formula; case; theory; remark; Ta 4f7/2 core-level shift with respect to the substrate line [eV]
TaN(100) (cubic, clean, distorted); "surface Ta atom (bonded to 5 N, and to Se of the adsorbate; 0.6 Å below the adsorbate-free surface's top heavy atom) beside reacted H2Se (split into HSe (on Ta) and H (on N)), adsorption density 0.65 nm⁻²"; RPBE ΔSCF on r²SCAN+rVV10 geometries; "its lab check passed, but had no case like this; the thin slab distorts; the surface is metastable, as it has a lower form; the slab is probably too thin, so it may be 0.4 eV off; other products may be lower"; -0.24